DFT results

| crystal | case | method | remark | quadrupole coupling C_Q of ¹¹⁵In [MHz] |
|---|---|---|---|---|
| InGaZnO4 (amorphous) | In atom (bonded to 5 O; to 6 O without the defect; 2.20 Å from the defect) at an O vacancy (charge +2; the missing O was bonded to 1 In, 1 Ga and 1 Zn; nearest metals In at 2.2 Å, Ga at 2.4 Å, Zn at 2.7 Å, Zn at 2.8 Å and In at 3.2 Å) | LAK on r²SCAN geometries | such values missed their lab check, which had only other elements; a learned potential made the glass | 188 |